ZrO₂ (polar orthorhombic, No. 29) doped with Ca and Mo on 6.25% and 6.25% of the cation sites respectively, unstressed, disorder represented by a single Zr₂₈Ca₂Mo₂O₆₄ quasirandom cell by r2SCAN+rVV10 → ECN of O 3.2, mean interatomic distance from O to its bonded neighbors 2.124 Å
Hf₀.₅Zr₀.₅O₂ + 12.5 at.% Ce (cation basis), orthorhombic Pbca, antipolar, coherent with the (001) plane of the polar phase at 0% biaxial strain, in its own most stable orientation, one SQS supercell (Hf₁₄Zr₁₄Ce₄O₆₄) by r2SCAN+rVV10 → ECN of O 3.4, mean interatomic distance from O to its bonded neighbors 2.155 Å